Calculated properties

formula	space group	case	method	remark	result
gaseous InCl3(NMe3)	-	name: trichloro(trimethylamine)indium	ωB97X-D3(BJ)	-	In(center)–Cl(ligand) distance 2.325 Å; r(In-N) 2.245 Å; Cl–In–Cl interatomic angle 117 degrees; bond angle ∠(Cl–In–N) 100 degrees
polar orthorhombic (Pca21) ZrO2 with Ge on 6.25% of the cation sites	-	(001) epitaxial film, +1% biaxial strain, alloy modeled by one Zr30Ge2O64 SQS	r2SCAN+rVV10	not checked against measurements	tr(ε^S)/3 (static, relative) 28.1; static dielectric constant perpendicular to the film plane at constant strain 31.7; mean high-frequency relative permittivity 4.98; static k value along the long a-axis at fixed strain 20.7; static dielectric tensor component ε22 at constant strain 31.9; static relative permittivity εr along the polar c-axis at constant strain 31.7
H-terminated Si(110) (apart from the reaction site)	-	band of the Si-H stretch of SiH bonded to Ge (one mode per cell) at the reacting site after the step SiH3* → SiH* + H2(g) (at two bonded surface atoms (Ge-SiH3 and Ge-H)), A_cell = 1.3 nm²	DFT-PBEsol	not checked against measurements; the product may have lower forms	IR intensity per cell with the field normal to the surface 5.7 km/mol
a free-standing (10-10) film of 6 cation layers cut from wurtzite (P63mc) GaN	-	at -2% biaxial strain, bare	r2SCAN+rVV10	not checked against measurements; the k-mesh can miss a band edge	electron affinity from the bulk CBM, averaged over both surfaces 3.60 eV
pyridine adsorbed on bare C54-TiSi2(001)	-	adsorbed without dissociation, 0.64/nm²	r2SCAN+rVV10	the thin slab distorts; the surface is metastable, as it has a lower form	largest C-H bond length change, adsorbed minus free molecule 0.017 Å
gas-phase reaction SiH3Et → SiH2 + C2H6	-	-	PBE0-D3(BJ)	-	molar enthalpy of reaction, Δ_rH_m, at 298 K 232.0 kJ/mol; reaction entropy at 298 K and 1 bar 137 J/(mol K)
amorphous mixed oxide of indium, gallium and zinc in the atomic proportions 1:4:1	-	In atom (bonded to 5 O at 2.03 to 2.26 Å), defect-free, melt-quenched sample 1	LAK on r2SCAN geometries	such values missed their lab check, which had only other elements; a learned potential made the glass; the sign means little, as η is near 1	¹¹⁵In quadrupole coupling C_Q (eQV_zz/h) -238 MHz
cubic Sc2O3	Ia-3	Cl on O's site, in the growth that favours it most, with chemical potentials relative to the elements of -3.39 eV for Cl and -6.43 eV for O	r2SCAN with HSE06 band edges	not converged with the cell's size; not checked against measurements	defect formation energy at the valence band maximum (q = +1) -2.56 eV; defect formation energy at the valence band maximum (q = 0) 2.33 eV; defect formation energy at the valence band maximum (q = -1) 7.51 eV; formation energy with the Fermi level at midgap 0.29 eV
P substituting for Co at the coincidence interface of Si-terminated CoSi2(111) with Ru(0001)	-	1 solute per 0.86 nm², 7:13 surface unit cell match, twist angle 5.2°, Ru strain 2% and 2%	RPBE	the same calculation in r2SCAN missed its lab check; an idealized interface, with no sites tried inside the Ru; the conductor would break within itself first	ΔW_sep per solute atom (Rice-Wang), solute on the CoSi2 fracture surface, negative for embrittlement -0.86 eV
amorphous HfO2 with 6.7 OH/nm²	-	reaction O-H* + Ru(EtCp)(NC4H4) → O-Ru(EtCp)* + pyrrole (Ru(EtCp)(NC4H4) = (ethylcyclopentadienyl)(pyrrolyl)ruthenium), surface cell area 1.19 nm², p = 10 Pa	transition-state theory on ωB97M-V//r2SCAN+rVV10	not checked against measurements; one patch of a glass that a learned potential made	kB T² d ln k_des/dT for the gaseous product at 250 °C 0.51 eV; lg(k_des/s⁻¹) for gaseous product desorption, T = 250 °C 12.4
C(CH2)CHCHCHCH ring adsorbed on Ir(211)	-	-	rev-vdW-DF2	-	d(C_ads–Ir_surf), shortest 2.12 Å; maximum C–C bond distance in the adsorbate 1.48 Å
amorphous mixed oxide of indium, gallium and zinc in the atomic proportions 4:2:3	-	O atom (of a hydroxyl; neighbours Zn at 2.12 Å (which has 5 O), In at 2.24 Å (6 O), In at 2.31 Å (6 O); H at 0.996 Å; 1.0 Å from the defect) at interstitial H (charge -1; as a hydroxyl; nearest metals In at 2.3 Å, In at 2.5 Å, Zn at 2.5 Å, In at 2.6 Å and In at 2.8 Å)	DFT-r2SCAN	not checked against measurements; a learned potential made the glass; metals trap two of the electrons, and in HSE06 such forms are almost never as stable as charge +1; without the cell's charged background, about 0.2 eV higher per unit of positive charge; with the core hole its sign may differ	O 1s XPS binding energy shift (initial-state approximation) referenced to the mean of all O sites in the defect-free film 0.56 eV; initial-state oxygen 1s core-electron binding energy minus that of the same atom without the defect 1.11 eV
wurtzite AlN with Dy on 25% of the cation sites	-	stress-free, one quasi-random Al36Dy12N48 cell	r2SCAN+rVV10	this method missed its lab check	optical dielectric constant normal to the c-axis 5.04; out-of-plane optical dielectric constant (parallel to c) 5.13
bare, unpassivated amorphous InGaZnO4	-	C atom (bonded to 2 H, C and Al; C-C 1.54 Å, C-Al 1.95 Å) of intact adsorbed AlEt3, θ = 0.86 nm⁻²	r2SCAN ΔSCF on r2SCAN+rVV10 geometries	not checked against measurements; one small patch, and a learned potential made the glass; at best metastable, as a reacted form is lower	C 1s binding energy shift relative to C bonded to 2 H, C and Al in gas-phase triethylaluminum -0.48 eV; initial-state part of the C 1s shift (relative to C bonded to 2 H, C and Al in gaseous AlEt3) 0.47 eV; final-state (screening) part of the C 1s shift (relative to C bonded to 2 H, C and Al in gaseous AlEt3) -0.95 eV
amorphous mixed oxide of indium, gallium and zinc in the atomic proportions 3:1:1	-	In atom (bonded to 6 O; 3.61 Å from the defect) at interstitial H (charge -1; as a hydroxyl; nearest metals In at 2.5 Å, Zn at 2.7 Å, In at 2.7 Å, In at 2.8 Å and Zn at 3.1 Å)	LAK on r2SCAN geometries	such values missed their lab check, which had only other elements; a learned potential made the glass; it may ionize in a larger cell; metals trap two of the electrons, and in HSE06 such forms are almost never as stable as charge +1	¹¹⁵In quadrupole coupling C_Q (eQV_zz/h) -135 MHz
t-ZrO2	-	Zr-site Pd (Pd_{Zr})	DFT-r2SCAN	-	shortest Pd–O separation, defect charge -2 1.95 Å; off-center displacement of Pd (charge state -2) 1.05 Å; shortest Pd–O separation, defect charge -3 2.07 Å; off-center displacement of Pd (charge state -3) 1.01 Å; shortest Pd–O separation, defect charge -4 2.01 Å; off-center displacement of Pd (charge state -4) 1.13 Å
gas-phase reaction Pb(NH2)2 → Pb(NH2) + NH2	-	-	a collision-limit estimate on PBE0-D3(BJ)	not checked against measurements	log10 of the upper-bound first-order rate constant (s⁻¹) in the high-pressure limit at 200 °C -9.9; log10 of the upper-bound first-order rate constant (s⁻¹) in the high-pressure limit at 300 °C -5.2; log10 of the upper-bound first-order rate constant (s⁻¹) in the high-pressure limit at 400 °C -1.9
the aqueous conversion of [Ti(C4H5O4)(OH)3(H2O)] (distorted octahedral, singlet, ligand bound by 2 carboxyl O, protonated at carboxyl O) to [Ti(C4H5O4)(OH)3(H2O)2] (octahedral, singlet, ligand bound by 1 carboxyl O, protonated at carboxyl O)	-	balanced by liquid water; ligand, in any protonation state: succinate	PBE0-D3(BJ)/SMD//B3LYP-D4 with no outer waters	not checked against measurements	standard ΔG at 25 °C 0.6 kJ/mol
wurtzite AlN with 4.17% of the anions replaced by P	-	no applied stress or strain, modeled with an Al48P2N46 cell	DFT (LDA)	the same calculation in r2SCAN+rVV10 missed its lab check	kt² 7.6 %
wurtzite Al0.67Sc0.33N with 16.7% B on the cation sublattice	-	(0001) epitaxial film, +3% biaxial strain, alloy modeled by one Al24Sc16B8N48 SQS	r2SCAN+rVV10	-	effective coordination number of nitrogen 2.7; average bond length lav of N 1.775 Å
isolated system of one neutral xenon atom and one neutral lutetium atom	-	lowest-lying state found, classical elastic scattering, repulsive part of the interaction, vs. relative kinetic energy	scalar-relativistic CCSD(T)	not checked against measurements; less sure, as one determinant describes the pair poorly	MTCS at 100 eV 6.05 Å²; MTCS at 300 eV 3.75 Å²
clean (110) surface of NiAl	-	surface Ni atom (bonded to 6 Al and 4 Ni, and to Si and I of the adsorbate; level with the adsorbate-free surface's top heavy atom; one of 2 alike) beside intact adsorbed SiH2I2, θ = 1.08 nm⁻²	r2SCAN ΔSCF on r2SCAN+rVV10 geometries	its lab check passed, but had no case like this; partly dissociated, with a bond stretched by over 18%	nickel 2p3/2 electron binding energy below the Fermi level after calibration against a single experimental peak 853.07 eV; ΔBE(Ni 2p3/2) vs. the substrate peak 0.20 eV; initial-state contribution to the Ni 2p3/2 core-level shift relative to the substrate peak 0.14 eV; Ni 2p3/2 final-state shift vs. the substrate line 0.06 eV
the reaction SiCl2CH3* → SiClCH3* + Cl* on Si-terminated NiSi2(111)	-	-	optB88-vdW//rev-vdW-DF2	the same calculation in rev-vdW-DF2 missed its lab check	activation energy from the adsorbed reactant 0.94 eV
anatase TiO2 (001) (bulk I41/amd, free-standing slab, 6 cation layers)	-	2×2 in-plane cell, uptake of 3 HCl per face per 57 Å²	r2SCAN on r2SCAN+rVV10 geometries	not checked against measurements; these methods wrongly put other TiO2 phases below rutile	E_rel (refs. bulk P42/mnm rutile and free HCl, 0 K) -23.9 meV per cation; bulk transformation energy from rutile (P42/mnm) to the polymorph from which the slab was cut -42.5 meV per cation